monoclinic HfO2 (space group P21/c), Cu on Hf's site, charge -1, spin 1, about C1 symmetry, nucleus: O with 3 Hf at 2.11 to 2.21 Å and 1 Cu at 2.31 Å, 2.31 Å from the atom with the most spin
functional: r²SCAN on HSE06 geometries
remark: the ground state is unsure
¹⁷O quadrupolar coupling constant C_Q: -1.43 MHz
Voronoi spin population of the atom: 0.070 electrons